Calculated properties

With HSE06, we obtain for S on O's site next to W on Hf's site in monoclinic HfO2 (P21/c) (charge -1, spin 3/2, on the O site with 3 Hf at a mean 2.08 Å, about C1 symmetry, nucleus: Hf with 7 O at 2.05 to 2.31 Å, 3.13 Å from the atom with the most spin) (remark: hardly checked against measurements for such a metal; the isotropic part lacks core polarization) an isotropic hyperfine coupling constant of ¹⁷⁷Hf of 5.95 MHz and a ¹⁷⁷Hf anisotropic hyperfine parameter b (A∥ = a + 2b) of -0.13 MHz.